Calculated properties

A substitutional silver impurity at the platinum site (site 2 of 3) in monoclinic Ti4CoPt3Si4 (Pm) (1 in every 6 substituted) was studied in GGA-PBEsol, where its density of electronic states g(E) within roughly 0.4 eV on either side of the Fermi level equals 0.546 states/eV per atom.
Within r2SCAN+rVV10, a neutral vacancy on the indium sublattice in cubic InNiGe (F-43m) (24-atom supercell) is found to have a density of electronic states g(E) within roughly 0.4 eV on either side of the Fermi level of 0.465 states/eV per atom.
A substitutional tungsten impurity at the titanium site (15-fold site) in orthorhombic Ti3SnN (Cmcm) (1 in every 18 substituted) was studied in r²SCAN, where its density of electronic states g(E) within roughly 0.4 eV on either side of the Fermi level equals 0.605 states/eV per atom.
monoclinic ordered W0.5Mo0.5O2 (C2/m) was studied in HSE12s, where its density of electronic states g(E) within roughly 0.4 eV on either side of the Fermi level equals 0.113 states/eV per atom.
Within OFR2, tetragonal IrRh6Zn (P4/mmm) is found to have a density of electronic states g(E) within roughly 0.4 eV on either side of the Fermi level of 1.065 states/eV per atom.
A neutral Mo vacancy in MoFeIr6 (P4/mmm) (32-atom cell) was studied in r²SCAN (remark: not the ground state), where its density of electronic states g(E) within roughly 0.4 eV on either side of the Fermi level equals 0.776 states/eV per atom, its electron spin polarization in an energy window around EF equals 13.14 % and its maximum atom-resolved spin moment equals 3.360 μB.
Within HSE, neutral carbon in an interstitial position in cubic La4Sn3 (I-43d) (28-atom supercell) (remark: doubtful: the average over energy may be far from the value at the Fermi level itself, and can even change the other way) is found to have a density of electronic states g(E) within roughly 0.4 eV on either side of the Fermi level of 0.349 states/eV per atom.
A substitutional copper impurity at the palladium site (site 3 of 3) in orthorhombic PtPd5GeSi2 (Amm2) (1 in every 20 substituted) was studied in GGA-PBEsol, where its density of electronic states g(E) within roughly 0.4 eV on either side of the Fermi level equals 0.178 states/eV per atom.
A substitutional silver impurity at the palladium site (next to 2 Co, 5 Ni and 5 Pd) in monoclinic Co2Pd3Ni3 (Cm) (1 in every 9 substituted) was studied in vdW-DF2, where its density of electronic states g(E) within roughly 0.4 eV on either side of the Fermi level equals 1.298 states/eV per atom, its electron spin polarization in an energy window around EF equals -62.64 %, its total magnetic moment per cell equals 18.36 μB and its maximum atom-resolved spin moment equals 1.797 μB.
Fe substituting for Ga in Mn3GaN (Pm-3m) (1 in 7) was studied in GGA-PBEsol, where its density of electronic states g(E) within roughly 0.4 eV on either side of the Fermi level equals 0.898 states/eV per atom, its electron spin polarization in an energy window around EF equals -12.33 %, its total magnetic moment per cell equals 25.54 μB and its maximum atom-resolved spin moment equals 3.105 μB.
Within GGA-PBEsol, a substitutional boron impurity at the carbon site (next to 3 Mo and 3 Ta) in hexagonal Ta2Mo5C3N4 (P-6m2) (dopant: B, 16.7%) is found to have a density of electronic states g(E) within roughly 0.4 eV on either side of the Fermi level of 0.450 states/eV per atom.
A substitutional tin impurity at the antimony site in tetragonal ScHfSb (P4/nmm) (1 in every 8 substituted) was studied in N12, where its density of electronic states g(E) within roughly 0.4 eV on either side of the Fermi level equals 0.798 states/eV per atom.
Within HSE12, HfZr3O (R-3m) is found to have a density of electronic states g(E) within roughly 0.4 eV on either side of the Fermi level of 0.509 states/eV per atom.
Within r2SCAN+rVV10, Hf substituting for V in B2 VRu (Pm-3m) (1 in 16) is found to have a density of electronic states g(E) within roughly 0.4 eV on either side of the Fermi level of 1.454 states/eV per atom.
tetragonal Mg14InBi (P4/mmm) was studied in r2SCAN+D3(BJ), where its density of electronic states g(E) within roughly 0.4 eV on either side of the Fermi level equals 0.391 states/eV per atom.
Within r²SCAN, PtSe2 (Pa-3) is found to have a density of electronic states g(E) within roughly 0.4 eV on either side of the Fermi level of 0.608 states/eV per atom, a shear modulus (VRH average) of 39.45 GPa, a Young's modulus (Voigt–Reuss–Hill average) of 107.0 GPa, a C11 of 176.4 GPa, a C12 of 96.98 GPa and a C44 of 39.26 GPa.
A substitutional platinum impurity at the palladium site (next to 4 Au and 8 Pd) in tetragonal Pd5Au2Cu (I4/mmm) (1 in every 20 substituted) was studied in TM, where its density of electronic states g(E) within roughly 0.4 eV on either side of the Fermi level equals 1.057 states/eV per atom.
A substitutional sulfur impurity at the oxygen site in rhombohedral La4O (R-3m) (1 in every 7 substituted) was studied in GGA-PBEsol, where its density of electronic states g(E) within roughly 0.4 eV on either side of the Fermi level equals 1.099 states/eV per atom.
Mo8Cr (I4/mmm) was studied in HSE, where its density of electronic states g(E) within roughly 0.4 eV on either side of the Fermi level equals 0.468 states/eV per atom.
Within vdW-DF3-opt2, tetragonal TaMoN (P4/nmm) is found to have a density of electronic states g(E) within roughly 0.4 eV on either side of the Fermi level of 0.285 states/eV per atom.
Within GGA-PBEsol, a neutral vacancy on the cobalt sublattice in tetragonal CoPtNi3Al3 (P4mm) (32-atom supercell) is found to have a density of electronic states g(E) within roughly 0.4 eV on either side of the Fermi level of 0.741 states/eV per atom.
A substitutional vanadium impurity at the indium site in β-W-type Nb3In (dopant: V, 12.5%) was studied in rev-vdW-DF2, where its density of electronic states g(E) within roughly 0.4 eV on either side of the Fermi level equals 1.211 states/eV per atom.
A substitutional vanadium impurity at the molybdenum site in orthorhombic MoP2 (Cmc2_1) (1 in every 12 substituted) was studied in r²SCAN, where its density of electronic states g(E) within roughly 0.4 eV on either side of the Fermi level equals 0.208 states/eV per atom.
tetragonal NdNi2P2 (I4/mmm) was studied in HSE, where its density of electronic states g(E) within roughly 0.4 eV on either side of the Fermi level equals 0.245 states/eV per atom, its electron spin polarization in an energy window around EF equals -0.88 % and its maximum atom-resolved spin moment equals 3.004 μB.
Within GGA-PBEsol, a neutral vacancy on the ruthenium sublattice (12-fold site) in cubic Hf4Ru7Ge6 (Im-3m) (34-atom supercell) is found to have a density of electronic states g(E) within roughly 0.4 eV on either side of the Fermi level of 0.576 states/eV per atom.
A substitutional manganese impurity at the palladium site in L12 FePd3 (1 in every 24 substituted) was studied in r²SCAN, where its density of electronic states g(E) within roughly 0.4 eV on either side of the Fermi level equals 0.712 states/eV per atom, its electron spin polarization in an energy window around EF equals -52.27 %, its total magnetic moment per cell equals 39.25 μB and its maximum atom-resolved spin moment equals 4.156 μB.
Within rev-vdW-DF2, orthorhombic ScZrGa4 (Imm2) is found to have a density of electronic states g(E) within roughly 0.4 eV on either side of the Fermi level of 0.417 states/eV per atom.
Within HSE, tetragonal Cu3SbTe4 (I-42m) is found to have a density of electronic states g(E) within roughly 0.4 eV on either side of the Fermi level of 0.182 states/eV per atom.
Within r2SCAN+rVV10, monoclinic Fe3Ni (P2/m) is found to have a density of electronic states g(E) within roughly 0.4 eV on either side of the Fermi level of 0.654 states/eV per atom, an electron spin polarization in an energy window around EF of -59.02 % and a maximum atom-resolved spin moment of 2.862 μB.
Within OFR2, NbSn2Te4Se2 (C2/m) is found to have a density of electronic states g(E) within roughly 0.4 eV on either side of the Fermi level of 0.454 states/eV per atom.
Within GGA-PBEsol, hexagonal SnSiCo6Ge4 (P6/mmm) (remark: doubtful) is found to have a density of electronic states g(E) within roughly 0.4 eV on either side of the Fermi level of 0.565 states/eV per atom.
A neutral Pt vacancy (site 1 of 3) in WPt5 (Cmmm) (36-atom cell) was studied in r2SCAN+SOC, where its density of electronic states g(E) within roughly 0.4 eV on either side of the Fermi level equals 0.762 states/eV per atom.